Computed values

[r2SCAN+rVV10] Pt₅ZnAs(001) surface (P4/mmm): workfunction = 5.3 eV
[r2SCAN meta-GGA] Sc₃CuN(100) surface (Imma): workfunction = 2.8 eV
[r2SCAN meta-GGA] chromium titanium aluminum carbide(101̄0) surface (P6₃/mmc): workfunction = 4.3 eV
[r2SCAN meta-GGA] orthorhombic CaVO₃(121) surface (Pnma): workfunction = 4.2 eV